First-principles data

When β-Co₂As₂O₇ (at p = 15 GPa) is calculated with optB88-vdW+U (remark: doubtful: the result may owe much to the strain of another method's geometry), the calculated band gap is 2.53 eV.
When RbLiWO₄ in I4̄, No. 82 (-1.2% [001] uniaxial strain) is calculated with HSE06, the calculated band gap is 6.41 eV.
When ZrSn₃Se₈ in R3̄m, No. 166 is calculated with HSE06+D3(BJ), the calculated band gap is 0.33 eV.
We ran WC on K₅AuI₃Br in Cm, No. 8 and found that its calculated band gap is 3.42 eV.
When ordered Zr₀.₅Ti₀.₅GeO₄ in Immm, No. 71 is calculated with HSE06, the calculated band gap is 3.09 eV.
When BaLaZn₂Ga₂ in P3̄m1, No. 164 is calculated with LAK, the calculated band gap is 0.00 eV.
We ran PBEsol on HgCd3S3Se in R3m (on the lattice of HgZn3S3Se) and found that its calculated band gap is 0.45 eV.
We ran HISS on ordered In₀.₆Ga₀.₄As₀.₂Sb₀.₈ in R3m, No. 160 and found that its calculated band gap is 0.31 eV.